transition-state theory on HSE06-D3(BJ)//r2SCAN+rVV10 (no better than guessing on published processes) gives the initial uptake of SiH3Cl with no inhibitor on bare Si(100), with buckled dimers (p(2×2)) versus amorphous Si3N4 with 4.3 NH2 and 4.3 NH per nm² (precursor at 10 Pa) (remark: r2SCAN+rVV10 missed its lab check on sticking probabilities; first steps on ideal surfaces, not a film's selectivity; one patch of a glass that a learned potential made; the slab has a lower form; this approach missed its lab check on selectivity) a log10 of the uptake rate on bare Si over that on Si3N4 (400 °C) of 1.5, a log10 of the uptake rate on bare Si over that on Si3N4 (500 °C) of 1.3 and a log10 of the uptake rate on bare Si over that on Si3N4 (600 °C) of 0.7.